First-principles data

hexagonal ordered RbCd₀.₅Zn₀.₅P [P6̄m2, hexagonal]; PET-MAD-S 1.6+D3(BJ) (machine-learned potential); ΔE_f: -0.49 eV per atom
InAl7N5As2P [Pm]; r2SCAN; ΔE_f: -0.73 eV per atom
monoclinic ZnAg₂SiS₃Se [Cm, monoclinic]; LAK (remark: doubtful: it includes the strain energy of another functional's geometry); ΔE_f: -0.62 eV per atom
Ba4SbBiO [I4mm]; HSE06; ΔE_f: -1.65 eV per atom